Simulation summary

formula  system  functional  remark  Gibbs free energy change from the separated reactants to the product complex at 25 °C [kJ mol⁻¹]
aqueous Si–Ge cleavage reaction between OH⁻ and Si(OSiH3)3-GeH3 (a molecular model of SiGe with a native oxide overlayer)  associative pathway, 3 additional explicit waters, etchant concentration 1 mol/L  LC-ωPBE-D3(BJ)/SMD//B3LYP-D4  this method missed its lab check  -108.1